Computed values

We ran B3LYP on W8ZnBa7O32 [I-4] (no spin) and found that its computed least direct gap is 5.87 eV and its density is 6.21 g/cm³.

When BiGa15Ir24La8 [Cmm2] is calculated with r²SCAN, the density is 13.49 g/cm³, the energy above competing phases is 27 meV/atom, the cohesive energy is 5.86 eV/atom and the states at Fermi level is 0.57 per eV per atom.

We ran r²SCAN on ULiO3 [R3c] and found that its largest atomic moment is 0.92 μB, its magnetisation is 0.00 T and its lead of parallel spins over the best other order is -7 meV per magnetic atom.

We ran r²SCAN+U+rVV10 on MgMn2SnO6 [R3] and found that its net magnetic moment is 0.80 μB per atom.

When double perovskite NbAlCa2O6 is calculated with r²SCAN+rVV10, the net magnetic moment is 0.00 μB per atom.

When GaCsSe2-mC16 is calculated with r²SCAN+rVV10, the shear modulus is 8 GPa and the Young's modulus is 20 GPa.

When Nb5As4 [I4/m] is calculated with r²SCAN, the volume is 18.9 Å³ per atom.

When Zr2Te [P63/mmc] is calculated with r²SCAN, the volume is 24.6 Å³ per atom.